Simulation summary

Compound; Symmetry; System; Method; Remark; Result; experiment
Ba-Ca-Pd compound BaCa3Pd; #221; -; r2SCAN meta-GGA; -; "principal EFG component Vzz at the Ca site -4.57 ×10²¹ V/m²; Ca quadrupolar coupling constant CQ (absolute value) 4.51 MHz; highest Ca NQR frequency 0.967 MHz"; -
Ag4P2S7; #15; holes; r2SCAN with spin–orbit coupling; -; maximum S²σ/τ at 900 K 17 ×10¹⁰ W/(m K² s); -
AsNbO5; #85; titanium replacing niobium (Ti_Nb), in the growth limit that most favours this defect; r2SCAN with HSE06 band edges; further charges may be stable; "defect formation energy ΔHD,q (q = +2, EF = EV) -0.73 eV; defect formation energy ΔHD,q (q = 0, EF = EV) 1.86 eV; defect formation energy ΔHD,q (q = -1, EF = EV) 3.28 eV"; -
cubic In2O3(100)/cubic PbTe(100) interface; -; -; r2SCAN+rVV10; -; "separation work 0.94 J/m2; interface dipole potential 0.75 eV"; -
Mg3S2Se; #9; -; r2SCAN meta-GGA; signs depend on the cell's orientation; "electro-optical coefficient r51 0.09 pm/V; electro-optical coefficient r42 0.08 pm/V; electro-optical coefficient r31 0.00 pm/V; electro-optical coefficient r53 0.00 pm/V"; -
iron gold oxide (FeAuO4); #109; -; r2SCAN+U; -; "principal EFG component Vzz at the Au site -3.15 ×10²¹ V/m²; EFG asymmetry parameter η at the Au site 0.66; Au quadrupolar coupling constant CQ (absolute value) 41.6 MHz; highest Au NQR frequency 22.3 MHz"; -
Mn-Ir compound Mn5Ir; #12; Ir-193 Mossbauer data; r2SCAN meta-GGA; -; "QS(Ir) -0.15 mm/s; principal EFG component Vzz at the Ir site -0.92 ×10²¹ V/m²; EFG asymmetry parameter η at the Ir site 0.61"; -
Ba2O18Te3V4; #15; r²SCAN-relaxed geometry; G0W0 from r2SCAN, plus r2SCAN's shift by spin-orbit coupling; -; computed bandgap energy 4.71 eV; -
glassy N-Si (42.9 at.% Si, balance N); -; chromium replacing silicon (Cr_Si), mean of the individual site values; HSE06 hybrid DFT; "this method missed its lab check in oxides; a learned potential made the glass; only 1 of 6 sites gave a value"; "vertical CTL (+1 → +2) vs. VBM -0.29 eV; vertical (Franck–Condon) +1 → +2 transition level below the CBM 4.48 eV"; -
cubic ILi; -; -; rVV10; -; long-wavelength transverse optical (TO) phonon frequency 130 cm⁻¹; zone-centre TO phonon 144 cm⁻¹ (NaCl structure)
chromium vanadium oxide (CrV2O6); #2; -; r2SCAN+U shifted to the HSE06 gap; -; "refractive index at 589 nm for light polarized at 53° to b 2.29; principal refractive index at 589 nm (axis inclined 36° to c) 2.36; index of refraction at 34° to the a-axis for a wavelength of 589 nm 2.49"; -
lithium yttrium manganese sulfide (LiY2MnS5); #36; -; r2SCAN meta-GGA; -; slowest spin-wave velocity vsw 1.1 km/s; -
Ca-Y-Mg compound CaY5Mg6; #71; -; r2SCAN meta-GGA; -; "principal EFG component Vzz at the Ca site 0.29 ×10²¹ V/m²; EFG asymmetry parameter η at the Ca site 0.80; Ca quadrupolar coupling constant CQ (absolute value) 0.284 MHz; highest Ca NQR frequency 0.057 MHz"; -
MgNi2O3; P-3m1; -; r2SCAN meta-GGA; -; "antiferromagnetic-to-paramagnetic transition temperature 223 K; energy span of the magnon dispersion 102 meV"; -
As2Fe3O16; #2; -; r2SCAN+U; -; computed bandgap energy 0.67 eV; -
bismuth gold oxide (Bi3AuO6); #10; Au-197 Mossbauer data; r2SCAN meta-GGA; -; "QS(Au) 2.01 mm/s; principal EFG component Vzz at the Au site 18.6 ×10²¹ V/m²; EFG asymmetry parameter η at the Au site 0.30"; -